Within r2SCAN, PtCuZn (space group Imm2) is found to have an unscreened intraband plasma energy of 7.05 eV, a minimum unscreened plasma energy over polarizations of 6.16 eV, a ħω of the lowest plasmon of 15.46 eV, a −ε′/ε″ (633 nm) of 0.38, a solar absorptance αs (opaque) of 33 % and a T_vis of a 10 nm film of 28 %.

Au3InSn2 (space group I4/mmm) was studied in r2SCAN, where its unscreened intraband plasma energy equals 9.15 eV, its ħω of the lowest plasmon equals 10.20 eV, its −ε′/ε″ (633 nm) equals 1.5, its solar absorptance αs (opaque) equals 14 %, its T_vis of a 10 nm film equals 17 % and its bandwidth of hyperbolic dispersion equals 0.00 eV.

Within r2SCAN+rVV10, BaLaMn2Se5 (space group P4/mmm) is found to have an unscreened intraband plasma energy of 2.53 eV, a minimum unscreened plasma energy over polarizations of 0.14 eV, a ħω of the lowest plasmon of 1.03 eV, an interband absorption onset energy of 1.42 eV, a transparency window width above the plasmon energy of 0.39 eV and a solar absorptance αs (opaque) of 71 %.

CuCoIrS4 (space group Imma) was studied in r2SCAN, where its unscreened intraband plasma energy equals 1.80 eV, its minimum unscreened plasma energy over polarizations equals 1.44 eV, its ħω of the lowest plasmon equals 22.10 eV, its solar absorptance αs (opaque) equals 62 %, its T_vis of a 10 nm film equals 35 % and its bandwidth of hyperbolic dispersion equals 0.00 eV.

Within r2SCAN, MgRuGe (space group Pnma) is found to have an unscreened intraband plasma energy of 2.83 eV, a minimum unscreened plasma energy over polarizations of 2.70 eV, a ħω of the lowest plasmon of 18.60 eV, a −ε′/ε″ (633 nm) of 0.11, a solar absorptance αs (opaque) of 46 % and a T_vis of a 10 nm film of 30 %.

Within r2SCAN, Pd3Ga (space group I4/mcm) is found to have an unscreened intraband plasma energy of 4.47 eV, a −ε′/ε″ (633 nm) of 0.08, a solar absorptance αs (opaque) of 39 %, a T_vis of a 10 nm film of 20 %, a bandwidth of hyperbolic dispersion of 0.00 eV and a mean imaginary dielectric constant ε₂ due to interband transitions at wavelengths of 800 to 2500 nm of 36.

Pd2Au6Al (space group C2/m) was studied in r2SCAN, where its unscreened intraband plasma energy equals 6.69 eV, its minimum unscreened plasma energy over polarizations equals 6.51 eV, its −ε′/ε″ (633 nm) equals 0.90, its solar absorptance αs (opaque) equals 28 %, its T_vis of a 10 nm film equals 40 % and its bandwidth of hyperbolic dispersion equals 0.00 eV.

La2Pd4AuSi3 (space group P-4m2) was studied in r2SCAN, where its unscreened intraband plasma energy equals 4.42 eV, its minimum unscreened plasma energy over polarizations equals 3.22 eV, its ħω of the lowest plasmon equals 13.18 eV, its −ε′/ε″ (633 nm) equals 0.18, its solar absorptance αs (opaque) equals 40 % and its T_vis of a 10 nm film equals 36 %.